First-principles data

Formula, Symmetry, Case, Theory, Result
YHf2WRe5, C2221, (201) surface, r2SCAN, surface energy per unit area 2.87 J/m²
Lu₂SeS₂, R-3m, -, rev-vdW-DF2, formation enthalpy -1.94 eV atom⁻¹